Calculated properties

Within Boltzmann equation in r2SCAN+U, with Ba's mass set to 87.6, double perovskite Ba2NiMoO6 [Fm-3m] (temperature: 300, mass of: Ba, mass: 87.6) (remark: without scattering by spins) is found to have a mean lattice thermal conductivity at 300 K by the Boltzmann equation in r2SCAN+U, with one element's mass changed of 7.66 W/(m K), a lattice thermal conductivity in its best direction at 300 K by the Boltzmann equation in r2SCAN+U, with one element's mass changed of 7.66 W/(m K), a lattice thermal conductivity in its worst direction at 300 K by the Boltzmann equation in r2SCAN+U, with one element's mass changed of 7.66 W/(m K), a ratio of the best direction's lattice thermal conductivity to the worst's at 300 K by the Boltzmann equation in r2SCAN+U, with one element's mass changed of 1.00, a mean lattice thermal conductivity with one isotope of each element at 300 K by the Boltzmann equation in r2SCAN+U, with one element's mass changed of 7.81 W/(m K) and a lattice thermal conductivity along a at 300 K by the Boltzmann equation in r2SCAN+U, with one element's mass changed of 7.66 W/(m K).
Within Boltzmann equation in r2SCAN+U, with La's mass set to 32, La<sub>3</sub>FeO<sub>6</sub> [Cmc2<sub>1</sub>] (temperature: 300, mass of: La, mass: 32.0) (remark: without scattering by spins) is found to have a mean lattice thermal conductivity at 300 K by the Boltzmann equation in r2SCAN+U, with one element's mass changed of 3.94 W/(m K), a lattice thermal conductivity in its best direction at 300 K by the Boltzmann equation in r2SCAN+U, with one element's mass changed of 4.60 W/(m K), a lattice thermal conductivity in its worst direction at 300 K by the Boltzmann equation in r2SCAN+U, with one element's mass changed of 3.26 W/(m K), a ratio of the best direction's lattice thermal conductivity to the worst's at 300 K by the Boltzmann equation in r2SCAN+U, with one element's mass changed of 1.41, a mean lattice thermal conductivity with one isotope of each element at 300 K by the Boltzmann equation in r2SCAN+U, with one element's mass changed of 3.94 W/(m K) and a lattice thermal conductivity along a at 300 K by the Boltzmann equation in r2SCAN+U, with one element's mass changed of 3.95 W/(m K).
Mg<sub>2</sub>VO<sub>3</sub> [P-3m1] (temperature: 300, mass of: Mg, mass: 40.1) was studied in Boltzmann equation in r2SCAN+U, with Mg's mass set to 40.1 (remark: without scattering by spins), where its mean lattice thermal conductivity at 300 K by the Boltzmann equation in r2SCAN+U, with one element's mass changed equals 26.29 W/(m K), its lattice thermal conductivity in its best direction at 300 K by the Boltzmann equation in r2SCAN+U, with one element's mass changed equals 28.23 W/(m K), its lattice thermal conductivity in its worst direction at 300 K by the Boltzmann equation in r2SCAN+U, with one element's mass changed equals 25.31 W/(m K), its ratio of the best direction's lattice thermal conductivity to the worst's at 300 K by the Boltzmann equation in r2SCAN+U, with one element's mass changed equals 1.12, its mean lattice thermal conductivity with one isotope of each element at 300 K by the Boltzmann equation in r2SCAN+U, with one element's mass changed equals 27.69 W/(m K) and its lattice thermal conductivity along a at 300 K by the Boltzmann equation in r2SCAN+U, with one element's mass changed equals 25.31 W/(m K).
VO [Pmmn] (temperature: 300, mass of: O, mass: 162.0) was studied in Boltzmann equation in r2SCAN+U, with O's mass set to 162 (remark: without scattering by spins), where its mean lattice thermal conductivity at 300 K by the Boltzmann equation in r2SCAN+U, with one element's mass changed equals 27.86 W/(m K), its lattice thermal conductivity in its best direction at 300 K by the Boltzmann equation in r2SCAN+U, with one element's mass changed equals 30.21 W/(m K), its lattice thermal conductivity in its worst direction at 300 K by the Boltzmann equation in r2SCAN+U, with one element's mass changed equals 25.16 W/(m K), its ratio of the best direction's lattice thermal conductivity to the worst's at 300 K by the Boltzmann equation in r2SCAN+U, with one element's mass changed equals 1.20, its mean lattice thermal conductivity with one isotope of each element at 300 K by the Boltzmann equation in r2SCAN+U, with one element's mass changed equals 27.99 W/(m K) and its lattice thermal conductivity along a at 300 K by the Boltzmann equation in r2SCAN+U, with one element's mass changed equals 30.21 W/(m K).